Q: What does GGA-PBE give for ordered CoGe$_{1.75}$Si$_{0.25}$ (C2, monoclinic) (ε_[100] = -0.75%, uniaxial)?
A: The longest distance from Si to its first shell of neighbours is 2.416 Å and the mean transverse strain is 0.198 %.

Task: estimate the GGA-PBE result for ordered NiGe$_{0.25}$Si$_{0.75}$ (Pm, monoclinic) (ε_[001] = +1.6%, uniaxial).
Answer: longest distance from Si to its first shell of neighbours 2.739 Å and mean transverse strain -0.548 %

Q: What does r²SCAN give for NbWSi$_4$ (C2/m, monoclinic) (-1% (001) biaxial strain)?
A: The longest distance from Si to its first shell of neighbours is 2.700 Å and the strain normal to the (001) plane is 0.651 %.

Task: estimate the GGA-PBEsol result for YScSi2O7 (C2) (+0.8% biaxial strain in the (100) plane).
Answer: longest distance from Si to its first shell of neighbours 1.652 Å and strain normal to the (100) plane -0.683 %

Task: estimate the GGA-PBEsol result for ordered Sn$_{0.25}$Si$_{0.75}$O$_2$ (Pmmm, orthorhombic) (+1% (001) biaxial strain).
Answer: longest distance from Si to its first shell of neighbours 1.923 Å and strain normal to the (001) plane -0.248 %

Task: estimate the GGA-PBE result for open-framework Si (Si24).
Answer: longest distance from Si to its first shell of neighbours 2.388 Å

Q: What does GGA-PBE give for Ge3SiO8 (C2) (-1.6% biaxial strain in the (010) plane)?
A: The longest distance from Si to its first shell of neighbours is 1.636 Å and the strain normal to the (010) plane is 0.667 %.

Task: estimate the GGA-PBE result for HfPtSi2 (Pmn21).
Answer: longest distance from Si to its first shell of neighbours 2.901 Å

Q: What does GGA-PBEsol give for TiNbGeSi$_3$ (C2, monoclinic) (ε_[100] = +0.5%, uniaxial)?
A: The longest distance from Si to its first shell of neighbours is 3.277 Å and the mean transverse strain is -0.078 %.

Task: estimate the GGA-PBE result for ordered Sn$_{0.75}$Si$_{0.25}$O$_2$ (Pmmm, orthorhombic) (+2% (010) biaxial strain).
Answer: longest distance from Si to its first shell of neighbours 1.984 Å and strain normal to the (010) plane -0.808 %

Q: What does GGA-PBEsol give for Pt3NiGe2Si2 (Pm) (-1.2% uniaxial strain along [001])?
A: The longest distance from Si to its first shell of neighbours is 2.838 Å and the mean transverse strain is 0.411 %.

Task: estimate the GGA-PBEsol result for HfNb$_3$Si$_4$ (Pmmm, orthorhombic) (under 12 GPa pressure).
Answer: longest distance from Si to its first shell of neighbours 2.939 Å and change in volume -6.301 %